{"compound": "rhombohedral MoO11Ta2W", "space_group": "R3m", "system": "freestanding sheet, 1 monolayer", "method": "r²SCAN+rVV10", "remark": "doubtful", "electron affinity χ [eV]": 5.93}
{"compound": "stannite-type Cu2HgSiTe4", "system": "Sn dopant on a Hg site, 1/4 substitution", "method": "r2SCAN meta-GGA", "unit cell dimension a [angstrom]": 6.230, "length of lattice vector c [angstrom]": 11.74, "mean dopant-site bond length (CN = 4) [angstrom]": 3.018, "relative change in volume per atom [%]": 1.698}
{"compound": "tetragonal Al2Ru", "space_group": "I4/mmm", "system": "(101) face, 8.8 Å slab", "method": "DFT (PBEsol)", "E_vac − E_F [eV]": 4.33}
{"compound": "trigonal AlAs3GaIn", "space_group": "P3m1", "system": "(11-20) face, 4.1 Å slab", "method": "r2SCAN meta-GGA", "electron affinity χ [eV]": 3.55}
{"compound": "monoclinic GaLaSTe", "space_group": "Pm", "method": "r2SCAN meta-GGA", "average S nearest-neighbor distance [angstrom]": 2.644}
{"compound": "hcp Al", "space_group": "P63/mmc", "system": "Zn substituting for Al, 1 in 48", "method": "DFT (PBEsol)", "remark": "doubtful", "energy of substitution [eV]": 0.14}
{"compound": "orthorhombic CoTa", "space_group": "Cmcm", "system": "(010) face, 8.3 Å slab", "method": "r²SCAN+rVV10", "calculated energy gap [eV]": 0.00}
{"compound": "orthorhombic AgHgNb3", "space_group": "Fmm2", "method": "DFT (PBEsol)", "bulk modulus K [GPa]": 154}
{"compound": "tetragonal CaPd2Sc2", "space_group": "P4/mbm", "system": "neutral Pd interstitial, relative to the pure elements, supercell of 30 atoms", "method": "r2SCAN meta-GGA", "defect formation energy [eV]": -0.93}
{"compound": "Nb10Ge7", "space_group": "P-31m", "system": "(11-20) surface, 7.8 Å film", "method": "DFT (PBEsol)", "N(E) within ~0.2 eV of E_F [states/eV per atom]": 0.619}
{"compound": "orthorhombic NaPPdS4", "space_group": "Fmmm", "system": "neutral S vacancy, 28-atom host supercell", "method": "WC", "calculated maximum gap around the Fermi energy [eV]": 0.954, "calculated gap between the highest occupied and lowest unoccupied levels [eV]": 0.954}
{"compound": "Ba3In2Pd7", "system": "(100) surface slab, film thickness ~14 Å, plane indexed on the ordered lattice, Mg replacing the outermost In atoms", "method": "r2SCAN meta-GGA", "calculated energy gap [eV]": 0.00}